DFT results

crystal; space group; case; functional; remark; result
m-hafnium oxide; -; Re replacing Hf, charge +2, spin 1/2, about C1 symmetry, nucleus: O with 1 Re at 2.00 Å and 3 Hf at 2.20 to 2.33 Å, 2.0 Å from the atom with the most spin; PBEsol on HSE06 geometries; -; "¹⁷O isotropic hyperfine coupling constant -0.32 MHz; anisotropic part b of the ¹⁷O hyperfine interaction (A∥ = a_iso + 2b) -5.27 MHz; ¹⁷O NQCC -3.86 MHz; local spin population from Voronoi analysis 0.033 electrons"
β-gallium oxide; #12; C–vacancy complex (C_O–Vac_O), charge -1, spin 1/2, on the O site with 3 Ga at a mean 1.91 Å and the O site with 4 Ga at a mean 2.01 Å, about Cs symmetry, nucleus: O with 3 Ga at 1.89 to 1.93 Å, 7.4 Å from the atom with the most spin; PBEsol on HSE06 geometries; this charge is never the stable one; "¹⁷O isotropic hyperfine coupling constant -4.46 MHz; anisotropic part b of the ¹⁷O hyperfine interaction (A∥ = a_iso + 2b) -0.82 MHz; ¹⁷O NQCC 5.40 MHz; local spin population from Voronoi analysis 0.005 electrons"
α-alumina; #167; C–vacancy complex (C_Al–Vac_Al), charge +1, spin 3/2, about C1 symmetry, nucleus: O with 3 Al at 1.87 to 1.94 Å, 9.38 Å from the atom with the most spin, mean of 2 alike; DD-PBE0 on HSE06 geometries; "a state with opposed spins is lower; the ground state is unsure"; "¹⁷O isotropic hyperfine coupling constant -18.4 MHz; anisotropic part b of the ¹⁷O hyperfine interaction (A∥ = a_iso + 2b) -42.1 MHz; ¹⁷O NQCC -13.9 MHz; local spin population from Voronoi analysis 0.818 electrons"
monoclinic zirconia; #14; Sc–vacancy complex (Sc_Zr–Vac_O), charge +2, spin 1/2, on the O site with 3 Zr at a mean 2.09 Å, about C1 symmetry, nucleus: O with 2 Zr at 2.05 to 2.18 Å and 1 Sc at 2.11 Å, 2.51 Å from the atom with the most spin; r2SCAN on HSE06 geometries; in a test radical the isotropic part was over 25% off the all-electron value; "¹⁷O isotropic hyperfine coupling constant -31.2 MHz; anisotropic part b of the ¹⁷O hyperfine interaction (A∥ = a_iso + 2b) -24.2 MHz"
HfZrO4; Pc; Al on Hf's site next to F on O's site, polar orthorhombic phase, Hf and Zr in alternate (001) planes, charge -1, spin 1/2, on the O site with 2 Hf and 1 Zr at a mean 2.11 Å, about C1 symmetry, nucleus: O with 2 Hf at 2.03 to 2.16 Å and 1 Zr at 2.12 Å, 3.51 Å from the atom with the most spin; DD-PBE0 on HSE06 geometries; -; "¹⁷O isotropic hyperfine coupling constant -21.2 MHz; anisotropic part b of the ¹⁷O hyperfine interaction (A∥ = a_iso + 2b) -3.37 MHz; ¹⁷O NQCC 1.70 MHz; local spin population from Voronoi analysis 0.052 electrons"
cubic Y2O3; Ia-3; Cu on Y's site, charge +2, spin 1, on the Y site with 6 O at a mean 2.28 Å, about C1 symmetry, nucleus: O with 3 Y at 2.30 to 2.36 Å, with the most spin, mean of 2 alike; HSE; a lower, rearranged state exists; "¹⁷O isotropic hyperfine coupling constant -21.7 MHz; anisotropic part b of the ¹⁷O hyperfine interaction (A∥ = a_iso + 2b) -63.0 MHz; ¹⁷O NQCC -15.9 MHz; asymmetry parameter η 0.03; local spin population from Voronoi analysis 0.874 electrons; integrated s spin density inside the atomic PAW sphere 0.012 electrons"
tetragonal SrTiO3; I4/mcm; Au on Ti's site, charge 0, spin 1/2, about C1 symmetry, nucleus: O with 1 Ti at 1.83 Å, 1 Au at 2.15 Å and 3 Sr at 2.56 to 2.80 Å, 2.15 Å from the atom with the most spin; PBEsol on HSE06 geometries; "this charge is never the stable one; some of the distortion may be the host's own"; "¹⁷O isotropic hyperfine coupling constant -97.0 MHz; anisotropic part b of the ¹⁷O hyperfine interaction (A∥ = a_iso + 2b) -26.5 MHz; ¹⁷O NQCC -3.89 MHz; local spin population from Voronoi analysis 0.171 electrons"
hexagonal germanium dioxide; -; Hf–vacancy complex (Hf_Ge–Vac_Ge), charge -1, spin 1/2, about C1 symmetry, nucleus: O with 1 O at 1.31 Å and 1 Hf at 2.57 Å, part of the defect and with the most spin; DD-PBE0 on HSE06 geometries; -; "¹⁷O isotropic hyperfine coupling constant -62.4 MHz; anisotropic part b of the ¹⁷O hyperfine interaction (A∥ = a_iso + 2b) -118 MHz; ¹⁷O NQCC 18.1 MHz; local spin population from Voronoi analysis 0.678 electrons"